Simulation summary

Al2BeSe4 (space group Fd-3m) by DFT (PBEsol) => shear modulus 47 GPa, Young's modulus 117 GPa
Ba3Lu2Y2O9 (space group R3) by DFT (r2SCAN) => shear modulus 55 GPa, Young's modulus 142 GPa